Computed values

| Compound | Symmetry | System | Functional | Remark | Result |
|---|---|---|---|---|---|
| TiW4C5 | P63/mmc | compare: mixture | RPBE | - | V_RPBE 10.51 Å³/atom; ΔEf (RPBE) -0.253 eV per atom |
| Al₂Ca₃Ge₃O₁₂ garnet | - | Au interstitial defect | r2SCAN, against HSE06's band edges | - | depth of the defect's deepest level from the nearer band edge 2.00 eV |
| CrCa₂O₄ | #55 | - | DFT-HSE06 | - | heat of formation -2.56 eV per atom |
| CoErSi | #62 | - | DFT-r2SCAN | - | ΔE vs. competing phases 25 meV atom⁻¹ |
| CsBa2TaNb2O10 | P4/mmm | - | DFT-r2SCAN | - | incompressibility 96 GPa |
| Zn3Ga2Al4Se12 | C2 | - | r2SCAN+rVV10 | - | incompressibility 47 GPa |
| C3S2 | Cmce | (011) surface | r2SCAN+rVV10 | - | surface energy σ 0.13 J/m² |
| Ni₃Sc₅ | #193 | - | DFT-PBEsol | - | heat of formation -0.35 eV per atom |
| Ga₁₅MnY₁₆O₄₈ | #6 | - | r2SCANh | the magnetic order is undecided | total magnetic moment per atom 0.05 μB per atom |
| Ni₃Sc | #115 | - | DFT-r2SCAN | - | incompressibility 164 GPa |
| Bi23MoAs8Te24 | Cm | - | r2SCAN+rVV10 | - | mean atomic volume 33.2 Å³/atom |
| Sn₇Mn₂Cd₇Ag₁₆Te₂₄S₆I₂ | #8 | - | r2SCAN+rVV10 | - | maximum local magnetic moment 4.37 Bohr magnetons; μ_0M_s 0.00 T; energetic preference for ferromagnetism over the lowest-lying alternative ordering -2 meV per magnetic atom |
| Mg2Cr3N5 | P63/mmc | - | DFT-r2SCAN | - | total magnetic moment per atom 0.00 μB per atom |
| Al2TiO5 | C2/m | - | DFT-r2SCAN | - | mean atomic volume 11.1 Å³/atom |
| Zr₂₄Na₁₁N₃₆ | #162 | - | DFT-r2SCAN | - | total magnetic moment per atom 0.00 μB per atom |
| K3Ta8Te4Se6S6 | P-6m2 | - | DFT-r2SCAN | - | mass density 6.43 g/cm^3; ΔE vs. competing phases 4 meV atom⁻¹; cohesive energy per atom 5.09 eV per atom; Fermi-level density of states 0.33 per eV per atom |
| SnCs₆O (101̄7) surface | #160 | - | r2SCAN+rVV10 | - | surface energy σ 0.19 J/m² |
| Pt₂AsTe₃ | #12 | - | DFT-r2SCAN | - | shear elastic modulus 26 GPa; Young's modulus of elasticity 66 GPa |
| SnCdHgGeAs₄ | #82 | - | r2SCAN+rVV10 | - | mass density 6.30 g/cm^3; ΔE vs. competing phases 70 meV atom⁻¹; cohesive energy per atom 2.77 eV per atom; Fermi-level density of states 0.06 per eV per atom |
| Bi₃Lu₅S₁₂ | #6 | - | G0W0@r2SCAN | - | one-shot GW band gap 2.85 eV |
| Ga₂NiCo₃ | #123 | - | DFT-r2SCAN | - | calculated Eg 0.00 eV |
| NbFeBeAl | F-43m | - | DFT-r2SCAN | - | incompressibility 189 GPa |
| Ba3AgTeO6Cl | P21/m | - | DFT-r2SCAN | - | mean atomic volume 18.6 Å³/atom |
| Al7CrO12 | R-3 | (3-2-12) surface | DFT-r2SCAN | - | surface energy σ 2.05 J/m² |
| Ni3In2Sb | Immm | - | DFT (LDA) | - | shear elastic modulus 57 GPa; Young's modulus of elasticity 151 GPa |
| BeCN₂ | #119 | - | DFT-HSE06 | - | calculated min. direct gap 5.52 eV |
| GaZn₂SbN₄ | #7 | - | DD-r2SCANH with spin-orbit coupling | - | calculated Eg 2.25 eV |
| CsCl-type InPd | - | - | r2SCAN with the RPA's correction | - | mean formation energy of a set of vacancies (RPA-corrected) 0.86 eV |
| Co2Sn3 | C2/c | - | DFT-r2SCAN | - | heat of formation 0.14 eV per atom |
| Ta₄Zr₃Ba₈O₂₄ | #164 | - | DFT-r2SCAN | - | total magnetic moment per atom 0.00 μB per atom |
| VB₂ (001) surface | #12 | - | DFT-r2SCAN | - | surface energy σ 1.60 J/m² |
| Be₂GeSiN₄ | #82 | - | G0W0@r2SCAN (with r2SCAN's spin-orbit coupling added) | - | calculated min. direct gap (G0W0, incl. SOC) 5.50 eV; calculated G0W0+SOC direct–fundamental gap difference 0.11 eV |